Calculated properties

a free-standing (100) film of 6 cation layers cut from polar orthorhombic (Pca21) HfO2 (polar axis c, with 4 H2O taken up on each face per 25 Å² cell) was studied in r2SCAN+rVV10 (remark: not checked against measurements), where its bond length averaged over cation layer 1 as counted from each of the two surfaces equals 2.127 angstrom, its bond length averaged over cation layer 2 as counted from each of the two surfaces equals 2.131 angstrom and its bond length averaged over cation layer 3 as counted from each of the two surfaces equals 2.131 angstrom.
a free-standing (001) film of 6 cation layers cut from polar orthorhombic (Pca21) Hf0.5Zr0.5O2 (polar axis c, Hf and Zr in alternate planes, with 1 × (Cl⁻ added on the positive face and H⁺ added on the negative face) per 26 Å² cell) was studied in r2SCAN+rVV10 (remark: not checked against measurements), where its mean nearest-neighbor cation–anion distance in cation layer 1 from the polarization's positive face equals 2.101 angstrom, its mean nearest-neighbor cation–anion distance in cation layer 2 from the polarization's positive face equals 2.153 angstrom, its mean nearest-neighbor cation–anion distance in cation layer 3 from the polarization's positive face equals 2.141 angstrom, its mean nearest-neighbor cation–anion distance in cation layer 4 from the polarization's positive face equals 2.141 angstrom, its mean nearest-neighbor cation–anion distance in cation layer 5 from the polarization's positive face equals 2.140 angstrom and its mean nearest-neighbor cation–anion distance in cation layer 6 from the polarization's positive face equals 2.100 angstrom.
a free-standing ZrO<sub>2</sub> slab (parent phase: cubic Fm-3m, orientation: (100), cation layers: 6) (bare slab, symmetry preserved) was studied in r2SCAN+rVV10 (remark: not checked against measurements; keeps its phase only while its symmetry is held), where its bond length averaged over cation layer 1 as counted from each of the two surfaces equals 2.062 angstrom, its bond length averaged over cation layer 2 as counted from each of the two surfaces equals 2.193 angstrom and its bond length averaged over cation layer 3 as counted from each of the two surfaces equals 2.195 angstrom.